Computed values

1. dissociative electron ionisation of an isolated PH₂(CF₃) molecule giving neutral PH(CF₃), H⁺ and 2 outgoing electrons: r2SCAN-D4//ωB97X-D3(BJ) (remark: not checked against measurements) thermochemical threshold at 0 K 16.97 eV
2. one F atom replacing one Si atom 1.9 Å under the Si-terminated (011) face of PtSi, b < a < c setting: rev-vdW-DF2 (remark: this method missed its lab check on pure metals; metastable, as a structure with a displaced host atom lies over 1 eV lower) F_Si defect formation energy with chemical potentials fixed by gas-phase HF minus ½ H₂ for F and the elemental solid for Si 2.96 eV, segregation energy relative to the equivalent site 5.1 Å below the surface (negative if this site is favored) 0.55 eV
3. dissociative electron attachment to gas-phase GaCl(OH₂) giving Ga(OH₂)⁻ (a weakly bound complex of fragments) + Cl: CCSD(T)//ωB97X-D3(BJ) (remark: not checked against measurements) thermochemical threshold at 0 K 4.37 eV
4. amorphous In-Ga oxide (In:Ga = 1:5), O atom (bonded to 2 In and 2 Ga; 2.50 Å from the defect) at interstitial H (charge -1; as H on metal; nearest metals Ga at 1.7 Å, In at 2.3 Å, Ga at 2.5 Å, In at 2.8 Å and In at 3.1 Å): r²SCAN (remark: not checked against measurements; a learned potential made the glass; usually not the lowest form at this charge; without the cell's charged background, about 0.2 eV higher per unit of positive charge; with the core hole its sign may differ) initial-state ΔBE(O 1s) vs. the O mean in the defect-free film -0.49 eV, initial-state contribution to the O 1s binding energy shift, referenced to the same atom with no defect present -0.05 eV
5. the gas-phase dissociative ionization e⁻ + C2Cl4 → CCl2CCl⁺ + Cl + 2 e⁻, parent molecule: tetrachloroethylene: PBE0-D3(BJ)//ωB97X-D3(BJ) thermochemical threshold at 0 K 12.55 eV
6. titanium monocarbide [Fm3̄m], randomly placed Cl atoms on C sites, c = 12.0/100 per lattice site, or 24% relative to C sites only, static ions, directional average: LDA + Kubo-Greenwood on PBEsol geometries (remark: not checked against measurements) ρ0 132 μΩ·cm, specific residual resistivity of the defects ρ0/c 11 μΩ cm per % of sites
7. bare amorphous InGaZnO4, surface Ga atom (bonded to H and 3 O; 1.9 Å below the adsorbate-free surface's top heavy atom) beside reacted trisilylamine (split into H8NSi3 (on O and Zn) and H (on Ga)), coverage 0.86 per nm²: r2SCAN ΔSCF on r2SCAN+rVV10 geometries (remark: its lab check passed, but had no case like this; one small patch, and a learned potential made the glass; other products may be lower) Ga 2p3/2 core-level shift with respect to the substrate line -0.02 eV, Ga 2p3/2 core-level shift excluding final-state screening, relative to the same line of the substrate -0.08 eV, final-state term of ΔEB(Ga 2p3/2) relative to the substrate peak 0.06 eV
8. diamond cubic silicon, Ta interstitial, spin magnetic moments of 3 and 2 μB in charge states +2 and +1, respectively: HSE (remark: the spin is unsure) ΔQ (+2/+1) 0.93 amu^½ Å, maximum ionic displacement between the +2 and +1 charge states 0.05 angstrom
9. a-HfO₂ (6.7 OH/nm²), reaction [C3H7O]* + HfCp(NMe2)3 → NMe2* + [C3H7O]Hf(C5H5)(NMe2)2 (HfCp(NMe2)3 = (cyclopentadienyl)tris(dimethylamido)hafnium) at a full inhibitor layer of isopropanol (bound by iPrOH + OH* → C3H7O* + H2O; 5.0 per nm²), lateral cell area: 1.19 nm²: ωB97M-V//r2SCAN+rVV10 (remark: not checked against measurements; from a constrained structure, not a true saddle; one patch of a glass that a learned potential made) transition-state energy relative to the separated reactants 3.84 eV, barrier height measured from the adsorbed state 4.73 eV
10. surface reaction Al(C₂H₅)₂* + ScCl₃* ⟶ Al(C₂H₅)₂Cl* + ScCl₂* on the Al/Sc-terminated Al₃Sc(111) slab: rev-vdW-DF2 (remark: this method missed its lab check; a lower path, on which other bonds change too, may exist; only an estimate, as no saddle converged) Ea relative to separately adsorbed reactants 1.03 eV
11. transition state of the gas-phase protolysis Pt(CH3)3Cp + HCl → Pt(CH3)2CpCl + CH4, 2-step reaction in the singlet state, step 1: ωB97X-D3(BJ) H–C separation for the bond created by the reaction 1.26 angstrom, Mayer bond order for the hydrogen–carbon bond established in the course of the reaction 0.53
12. phosphorus–iodine neutral-atom pair in isolation, lowest electronic state found, relative to the separated-atom limit: scalar-relativistic ωB97M-V (remark: not checked against measurements) interatomic potential at 1.2 Å 68.22 eV, interatomic potential at 1.3 Å 46.18 eV, interatomic potential at 1.4 Å 30.41 eV, interatomic potential at 1.5 Å 19.30 eV, interatomic potential at 1.6 Å 11.60 eV, interatomic potential at 1.8 Å 2.884 eV